When a vacuum-separated ZrO$_{2}$ ($\bar{1}$11) slab containing 6 cation layers and constructed from the monoclinic structure (space group P21/c) (bare, doped with 2 La for Zr and 1 O vacancy per 44 Å² cell, dopants in the second cation layer) is calculated with one-shot HSE06 on r²SCAN+rVV10 orbitals and geometries (remark: the same calculation in r2SCAN+rVV10 missed its lab check; includes a move of the O vacancy to the surface), the E$_{seg}$ vs. slab center (negative favors segregation) is -0.396 eV per La.
We ran harmonic transition-state theory on r²SCAN+rVV10//rev-vdW-DF2 on the reaction Ru(CH2CHCH2)2(cod)* → Ru(CH2CHCH2)(cod)* + CH2CHCH2* on Ru(0001) precovered with 7.5 O per nm² (1.59 nm² cell, cod: 1,5-cyclooctadiene) (remark: the same calculation in rev-vdW-DF2 missed its lab check on clean surfaces' barriers; the saddle is mainly another motion than the bond's breaking; may be too fast, as any rise to the separated fragments isn't counted) and found that its base-10 logarithm of the forward reaction rate constant in s⁻¹ at 200 °C is -1.4, its base-10 logarithm of the forward reaction rate constant in s⁻¹ at 300 °C is 1.2 and its base-10 logarithm of the forward reaction rate constant in s⁻¹ at 400 °C is 3.0.
When the gas-phase abstraction Ti(CH3)2Cp2 + NH2 → Ti(CH2)(CH3)Cp2 + NH3 is calculated with ωB97X-D3(BJ), the S(TS) − S(separated reactants) at 298 K and 1 bar on the doublet spin surface is -140.9 J/(mol K) and the zero-point energy correction to the activation enthalpy from separated reactants (doublet pathway) is -0.2 kJ mol⁻¹.
When a free-standing 0.37 nm thick (10-10) film of TaSi2 (P6222) (5 atomic layers, both faces Si-terminated and cut 0.66 Å above the next Si layer, 300 K, current along [0001]) is calculated with RPBE on rescaled r²SCAN geometries (remark: not checked against measurements), the ballistic Landauer conductance per width is 2.21 G₀/nm, the specific ballistic conductance G$_{b}$/A is 0.460 ×10¹⁵ S/m², the ballistic conductance per unit area relative to bulk is 1.38 and the conductivity relative to bulk at the same constant relaxation time is 1.38.